Calculated properties

Mo₂Ga₂C (P6₃/mmc), Li-for-Ga substitution, site fraction 1/16 by r²SCAN => mean density of states in a window of roughly ±0.4 eV centred on EF 0.446 states/eV per atom
(112̄0)-oriented CsTlZn₂Sb₂ surface (P3̄m1), d_slab = 6.8 Å by GGA-PBEsol => conduction band minimum below the vacuum level 3.2 eV
Cd₃AlGa₂Bi₃Te₃ (Cm) by HSE => theoretical bandgap 0.0 eV
ZnTe (P6₄22), Sn-for-Te substitution, site fraction 1/12 by r²SCAN (remark: doubtful) => total spin magnetic moment of the cell 0.222 μB, largest atomic spin magnetic moment 0.046 μB
VNiGa (P-6m2) by PBEsol+DMFT => maximum long-time d-shell magnetic moment in the paramagnetic phase 0.687 μB, largest equal-time local magnetic moment of any d shell 2.054 μB, quasiparticle mass enhancement factor m*/mb 1.613
NbMo₂ReS₈ (Pmm2), Se-for-S substitution (next to 1 Mo and 2 Re), site fraction 1/16 by r2SCAN+D3(BJ) (remark: doubtful: the cells may differ in a second way, such as a distortion that only some of them made, so their differences needn't come from the stated change) => mean density of states in a window of roughly ±0.4 eV centred on EF 0.343 states/eV per atom
MgLa2 (Cmcm), (100) surface, 5.7 Å film by r2SCAN+D4 => work function 2.9 eV
(001)-oriented Sr₂Sn surface (Pnma), d_slab = 15.0 Å by HSEsol => theoretical bandgap 0.4 eV
FrPbBi (Imm2) by r²SCAN => atomic volume 46 Å³/atom
Y₃Zn₂Al₃ (Cmcm) by GGA-PBEsol (remark: without LO-TO splitting) => highest-frequency Γ mode without LO–TO splitting 307 cm-1
Al₆P₂As₃Sb (Pm), neutral Al on the Sb site, supercell size: 72 atoms by HSE => average nearest-neighbor outward relaxation at the defect site -0.072 Å, maximum host-atom displacement Δr_max 0.402 Å
Cs₂InCrBr₆ (Fm3̄m) by r²SCAN (remark: not the ground state) => largest atomic spin magnetic moment 3.040 μB
TiMo₂TaSi₄ (Pmm2), vanadium-for-Mo substitution (next to 2 Mo, 6 Si and 4 Ta), site fraction 1/8 by GGA-PBEsol => mean density of states in a window of roughly ±0.4 eV centred on EF 0.486 states/eV per atom
Hf₆VAs₂ (P6̄2m) by WC => mean density of states in a window of roughly ±0.2 eV centred on EF 0.717 states/eV per atom
Cs2TeCl4Br2 (I4/mmm) by HISS => theoretical bandgap 3.3 eV
BaSr2AlO4F (I4/mcm), Ca substituting for Sr, 1 in 8 by HSE => a-axis lattice constant 6.873 Å, c-axis length 11.16 Å, average nearest-neighbor distance at the 8-coordinate dopant site 2.553 Å, atomic volume change ΔΩ/Ω0 -1.167 %
BaPd2P4 (I4/mmm) by r2SCAN+D3(BJ) => mean density of states in a window of roughly ±0.4 eV centred on EF 0.257 states/eV per atom
CuFe₄NiO₈ (C2/m), Mn-for-Fe substitution (4-fold site), with 25% manganese by PBEsol+SOC (remark: doubtful: the moment doesn't fit the electron count, so bands are partly filled on this k-mesh) => total spin magnetic moment of the cell 12.43 μB, largest atomic spin magnetic moment 3.724 μB, largest single-atom μ_orb (magnitude) 0.139 μB
LaCuZnGa₂ (I4̄m2) by PET-MAD-S 1.6 (machine-learned potential) => elastic stiffness coefficient c44 42.86 GPa, Poisson's ratio νH in the Hill approximation 0.290, isotropic aggregate VP 4.266 km/s, shear sound speed (polycrystalline) 2.321 km/s, Debye temperature ΘD from the average sound velocity 290.4 K
Ba3In3Ga2 (P63/mmc), neutral N interstitial, 32-atom cell, from the pure elements by r2SCAN+SOC (remark: doubtful: it includes the strain energy of another functional's geometry) => defect formation enthalpy ΔHf -0.2 eV
PtGaSi, (101) surface slab, ca. 10 Å thick, in the ordered crystal's own setting, outermost Ga sites occupied by Sn by GGA-PBEsol => theoretical bandgap 0.0 eV
HfTiN (P3m1), O substituting for N, 1 in 9 by r2SCAN-L => mean density of states in a window of roughly ±0.4 eV centred on EF 0.702 states/eV per atom
Ir₁₂NiRu₃ (Immm) by PET-OMat-S (machine-learned potential) => bulk modulus 320 GPa
Ag₂SnTiS₄ (Pmn2₁) by LDA => theoretical minimum direct energy gap 1.099 eV